First-principles data

[HSE06 on r2SCAN geometries] amorphous InGaZnO4 of low density (5.53 g/cm³), O atom (bonded to 1 In, 1 Ga and 2 Zn; 3.33 Å from the defect) at interstitial H (charge -1; as a hydroxyl; nearest metals Ga at 2.6 Å, Ga at 2.7 Å, Zn at 2.8 Å, In at 2.9 Å and In at 3.0 Å) (remark: such values missed their lab check; a learned potential made the glass; metals trap two of the electrons, and in HSE06 such forms are almost never as stable as charge +1; includes a lasting rearrangement of the glass; the sign means little, as η is near 1): ¹⁷O quadrupole coupling C_Q (eQV_zz/h) = 2.49 MHz